DFT results

Calculations on BaSrZrTiO6 [Pmmm] with optB88-vdW+U (remark: doubtful: it includes the strain energy of another functional's geometry) yield an enthalpy of mixing ΔH_mix from the P4/mmm end members Ba2ZrTiO6 and Sr2ZrTiO6 of 3.138 meV atom⁻¹.